Computed values

* (11-20) AlMo2N4W surface (P3m1, No. 156), 4.4 Å film: r2SCAN (remark: doubtful: a missing or small moment may come from starting with too little spin, or none) N(E) within ~0.2 eV of EF 0.249 states/eV per atom
* Rb2CdCl2Br2 (I4/mmm): LDA elastic Debye temperature θD 152.4 K
* K5Rb3Th2Se8 (P1): HSE06 volume per atom 38.6 A^3/atom
* (11-20) SSeTlY surface (P6_3mc, No. 186), 4.0 Å film: TM (remark: doubtful: it includes the strain energy of another functional's geometry) specific surface energy 0.58 J m-2
* Au5Cu4Ge (P4/mmm, No. 123): BEEF-vdW N(E) within ~0.2 eV of EF 0.301 states/eV per atom
* CuNiSi2Y (I-4m2, No. 119), point defect Cu_i^{×}, 25-atom cell, from the pure elements: r2SCAN+rVV10 formation energy 2.97 eV
* Br3I3Mg2Mn (P1, No. 1): rVV10 heat of formation -1.34 eV/atom
* CuO7P2Zn (C2, No. 5), point defect As_O (site 1 of 4), 1 in 28: HSEsol calculated maximum bandgap in the neighbourhood of the Fermi energy 1.950 eV, calculated occupied-unoccupied gap 1.826 eV, total magnetic moment per cell 3 μ_B, maximum local spin moment 0.799 μ_B